Computed values

Sb2S3 [C2/m, monoclinic]; HSE06; calculated smallest direct gap: 1.761 eV; vs experiment: Sb2S3 (Pnma): smallest direct gap = 1.72 eV (single crystal, direct, optical absorption)
ZnSiN2 [R3m, rhombohedral], +0.5% (0001) biaxial strain; PBEsol; calculated smallest direct gap: 0.658 eV
TaNbO4 [Cmmm]; PBE; N(E) within ~0.2 eV of E_F: 0.484 states/eV per atom
Zr3Te2S [R32], +1.6% biaxial strain in the (0001) plane; PET-OMat-S (machine-learned potential); lowest optical phonon frequency at Γ (imaginary shown as negative): 105.2 cm^-1
WNb6 [Fmmm, orthorhombic], +1.2% uniaxial deformation along [100]; MACE-MPA-0 (machine-learned potential); volume per atom: 18.0 Å³ per atom
BaPbHfZrO6 [Pmmm, orthorhombic], under uniaxial strain of +2% in the [010] direction, other dimensions fixed; PBEsol; ΔE vs. the undeformed cell: 5.005 meV per atom; uniaxial normal stress (compression negative): 5.482 GPa
InGaSe2 [P4/mmm, tetragonal]; RPBE; N(E) within ~0.2 eV of E_F: 0.446 states/eV per atom
WRu3 [R-3m, rhombohedral]; PBE (remark: doubtful: it includes the strain energy of another functional's geometry); ΔE_f: 0.40 eV per atom
LiCd5O3F5 [R3m]; PBE+D3(BJ); m_e*: 0.26 m_e
Cd2SeTe [R-3m, rhombohedral]; PBE; N(E) within ~0.2 eV of E_F: 0.311 states/eV per atom; average Fermi velocity: 4.470 10⁵ m/s
Ta4WMo3N8 [C2/m, monoclinic], +0.75% (010) biaxial strain; PBEsol; N(E) within ~0.4 eV of E_F: 0.404 states/eV per atom; ΔE vs. the undeformed cell: 2.498 meV per atom; average in-plane stress (tensile positive): 5.191 GPa
FeSi [P6_3/mmc, hexagonal], starting from the NiAs-type structure; PBEsol; volume per atom: 10.9 Å³ per atom